Computed values

crystal	symmetry	case	theory	remark	result
w-Al$_{0.83}$Sc$_{0.17}$N:Gd with Gd at 2.08% of cation sites	-	0 GPa, Al$_{39}$Sc$_8$GdN$_{48}$ quasirandom supercell, single configuration	DFT (LDA)	not checked against measurements	cell parameter a 3.175 Å; c-axis lattice constant 4.981 Å
HF/anatase-TiO$_2$(101) (coverage 7.8 nm⁻², clean starting surface)	-	A = 1.16 nm² per surface cell	r2SCAN+rVV10	a rebuilt layer, which a real surface needn't reach	Bader charge state (average net charge) of newly added H attached to 1 O 0.66 e; mean length of the H-O bonds formed by added H with O coordination number 1 1.001 Å
amorphous Si3N4 with 4.3 NH2 and 4.3 NH per nm²	-	HfCl4 adsorbed on a full inhibitor layer of butyltrihydroxysilane (bound by Si(nBu)(OH)3 + NH2* → SiC4H11O3* + NH3; 3.4 per nm²), 1.16 nm² cell	ωB97M-V//r2SCAN+rVV10	not checked against measurements; includes a rearrangement of the surface; it binds more strongly between the inhibitors; one patch of a glass that a learned potential made; the slab has a lower form	ΔE$_{ads}$ for the molecularly adsorbed state (negative = stable) -1.37 eV
m-hafnium dioxide	-	Ti$_\text{Hf}$-N$_\text{O}$ associate, net charge +3, oxygen site of coordination number 3, defect symmetry C1	RPBE at r2SCAN's lattice	the structure may be metastable in r2SCAN	interatomic distance d_N–O from the defect N, averaged over 2 adjacent O atoms 1.456 Å
thermal ALD of Ru on Ru(0001) from Ru(dmpd)2, then O2, then CH3OH	-	doses: 10 Pa for 2 s then 100 Pa for 10 s then 100 Pa for 10 s, with 5 s purges, dmpd: 2,4-dimethylpentadienyl	a mean-field microkinetic model on optB88-vdW//rev-vdW-DF2 (worse than guessing on published processes)	this model missed its lab check; the model has no sink for the precursor's carbon, so any that stays limits growth; self-limited growth	net number of Ru atoms deposited per unit area per cycle at 300 °C 1.2 atoms/nm²; net number of Ru atoms deposited per unit area per cycle at 400 °C 0.89 atoms/nm²
hexagonal molybdenum monophosphide (MoP)	P$\bar{6}$m2	Al$_\text{i}$	RPBE on r2SCAN geometries	not checked against measurements	impurity formation energy of Al with μ_Al = E$_{bulk}$(Al) 4.55 eV
surface dissociation step CH$_3$CHO* + * → CH$_3$CO* + H* on Al/Co-terminated CoAl(110)	-	-	harmonic transition-state theory on optB88-vdW//rev-vdW-DF2	the same calculation in rev-vdW-DF2 missed its lab check on barriers	log10 k$_b$ (s⁻¹ per site, unit coverages) at 300 °C 6.7; log10 of the reaction probability per gas-surface collision at 300 °C 0.0
amorphous InGaZnO4 of low density (5.53 g/cm³)	-	Ga atom (bonded to 4 O; 3.36 Å from the defect) at interstitial H (charge -1; as H on metal; nearest metals Ga at 1.5 Å, Ga at 2.5 Å, Ga at 2.6 Å, Zn at 3.2 Å and Ga at 3.4 Å)	HSE06 on r2SCAN geometries	such values missed their lab check; a learned potential made the glass; usually not the lowest form at this charge; includes a lasting rearrangement of the glass	⁷¹Ga NMR quadrupolar coupling parameter C_Q -22.4 MHz
CuInP$_2$S$_6$-structured CuInP$_2$S$_6$ in the monolayer limit	-	biaxially strained by +1%, optimized starting from a polar structure, up-polarized	DFT-PBEsol	the same calculation in r2SCAN+rVV10 missed its lab check	height of the mobile cation above the layer's middle 1.364 Å
H atom transfer from adsorbed Ta(C$_2$H$_5$)Br$_4$ to the Al-terminated Al$_3$Ta(110) surface, leaving Ta(C$_2$H$_4$)Br$_4$*	-	-	harmonic transition-state theory on rev-vdW-DF2	this method missed its lab check on barriers; the barrier may be too low, as DFT didn't follow the whole path	log10(k$_f$/s⁻¹) at 200 °C 7.8; log10(k$_f$/s⁻¹) at 300 °C 8.6; log10(k$_f$/s⁻¹) at 400 °C 9.2; log10 k$_b$ (s⁻¹ per site, unit coverages) at 300 °C 10.8
zinc blende Al$_{0.75}$Sc$_{0.25}$N doped with Zr on 18.8% of cation sites, charge-compensated by cation vacancies on 6.25% of cation sites	-	0 GPa, Al$_{24}$Sc$_{12}$Zr$_9$N$_{48}$ quasirandom supercell, single configuration	HSE06 on r2SCAN+rVV10 geometries	not checked against measurements	relative energy with respect to the wurtzite phase 160.9 meV per formula unit
amorphous Ga-Zn oxide (Ga:Zn = 1:1)	-	O atom (of a hydroxyl; neighbours Ga at 1.90 Å (which has 3 O), Ga at 2.02 Å (5 O); H at 0.976 Å; 0.98 Å from the defect) at an O vacancy holding two H (charge +2; as one H on metal and a hydroxyl; the missing O was bonded to 2 Ga and 2 Zn; nearest metals Ga at 1.8 Å, Zn at 2.6 Å, Zn at 2.9 Å, Ga at 3.0 Å and Zn at 3.1 Å)	HSE06 ΔSCF on r2SCAN geometries	a learned potential made the glass; without the cell's charged background, about 0.2 eV higher per unit of positive charge	ΔBE(O 1s) relative to the O mean in the defect-free film 1.50 eV
gas-phase reaction WOF4 → WOF3 + F	-	-	ωB97M-V//PBE0-D3(BJ)	-	ΔH$_{rxn}$ at 298 K 528.2 kJ mol⁻¹
cubic gallium(III) phosphide	-	Ti$_\text{Ga}$, 1×10²⁰ cm⁻³ of defects in the +1 charge state, neglecting phonon-carrier scattering	r2SCAN + T-matrix and Boltzmann transport	this method missed its lab check on dopants that give free carriers; the defect's scattering is probably a little low	phonon thermal conductivity k$_{ph}$ at 300 K for a Casimir length of 20 nm 6.72 W/m-K; phonon thermal conductivity k$_{ph}$ at 300 K for a Casimir length of 100 nm 15.2 W/m-K; phonon thermal conductivity k$_{ph}$ at 300 K for a Casimir length of 1000 nm 30.2 W/m-K
amorphous InGaZnO_x (In/Ga/Zn molar ratio 2/2/1)	-	Zn atom (bonded to 5 O at 1.89 to 2.29 Å), quenched structure 4, no defects	DFT (r2SCAN)	such values missed their lab check; a learned potential made the glass; the sign means little, as η is near 1	⁶⁷Zn quadrupolar coupling constant C_Q 23.4 MHz; quadrupole asymmetry parameter η 0.98
product adduct in the gas-phase ligand-exchange reaction of MoO$_2$Cl$_2$ with AlH$_3$ to give MoH(O)$_2$Cl and AlH$_2$Cl	-	spin multiplicity 1	PW6B95-D3(BJ)//ωB97X-D3(BJ)	not checked against measurements	H − H(separated reactants) at 298 K -146.9 kJ mol⁻¹